DFT results

Formula	Symmetry	Method	Signed inversion gap at the G0W0 level (negative when bands are inverted) [eV]	Classification margin from one-shot GW [eV]
trigonal AlGeTe3	#162	G0W0 from HSE06 with spin-orbit coupling	1.86	1.86